DFT results

Task: estimate the r²SCAN result for La2RhAgC in P4/mmm.
Answer: absorption cross section per unit volume of a small sphere in water from 400 to 700 nm 24 μm²/μm³ and absorption cross section per unit volume of a small sphere in water from 700 to 1350 nm 6.3 μm²/μm³

Q: What does r²SCAN+rVV10 give for monoclinic Ag<sub>2</sub>BaGeSSe<sub>3</sub> in Cm?
A: The m*<sub>h</sub>,b is 0.38 mₑ, the hole mass 5° off the ab-plane normal is 0.40 mₑ and the hole effective mass at 5° from the a axis is 0.84 mₑ.

Task: estimate the r²SCAN result for monoclinic Ca<sub>2</sub>MgMnSe<sub>4</sub> in P2/m.
Answer: maximum spin moment within an atomic sphere 4.50 μB

Task: estimate the r²SCAN result for cubic MgO<sub>6</sub>Sr<sub>2</sub>Ta in Fm-3m.
Answer: Sr-4d N(E<sub>F</sub>) per eV per Sr atom 0.033, Ta-5d N(E<sub>F</sub>) per eV per Ta atom 0.007 and O-2p N(E<sub>F</sub>) per eV per O atom 0.53

Q: What does r²SCAN give for orthorhombic Co<sub>5</sub>IrPt<sub>6</sub> in Immm?
A: The ρλ along the worst axis is 17.8 ×10⁻¹⁶ Ω m² and the spin polarization P of the electric current is 39 %.

Task: estimate the r²SCAN result for tetragonal MgPt<sub>9</sub>Ti<sub>2</sub> in P4/mmm.
Answer: shear modulus 108 GPa, Young's modulus 281 GPa, lateral contraction ratio ν 0.30, density 17.2 g/cm3, bulk modulus 239 GPa and universal anisotropic index 0.22

Q: What does HSE give for monoclinic LiMoO<sub>6</sub>Sr<sub>3</sub> in C2/c?
A: The largest unsigned sphere-projected magnetic moment among molybdenum sites is 0.50 μB.

Q: What does r²SCAN give for orthorhombic Ag<sub>2</sub>AlCa<sub>6</sub> in Immm?
A: The heat of formation is -0.20 eV/atom.

Q: What does r²SCAN+rVV10 give for tetragonal germanium(IV) sulfide (GeS<sub>2</sub>) in P4<sub>2</sub>/nmc?
A: The mean Bader charge on germanium atoms is 1.40 e and the mean Bader charge on sulfur atoms is -0.70 e.

Q: What does HSE give for AEL-type aluminium phosphate?
A: The calculated minimum direct band gap is 7.41 eV and the calculated fundamental gap including spin–orbit effects is 7.41 eV.
Experiment gives AlPO4 (phase not stated) an optical gap of 8.1 eV.

Task: estimate the r²SCAN result for Y6MgSi2S14 in P3.
Answer: hole eff. mass (ab plane) 3.1 mₑ and m<sub>h</sub>* along c 1.7 mₑ

Task: estimate the r²SCAN+rVV10 result for monoclinic Hf<sub>2</sub>Na<sub>2</sub>PbTe<sub>6</sub> in C2/m.
Answer: occupation n_6s per Pb atom 1.9, band center ε_6s − E<sub>VBM</sub> of occupied Pb states -7.26 eV, occupation n_6p per Pb atom 1.8, occupation n_5d per Hf atom 2.7, occupation n_5s per Te atom 1.8 and band center ε_5s − E<sub>VBM</sub> of occupied Te states -10.64 eV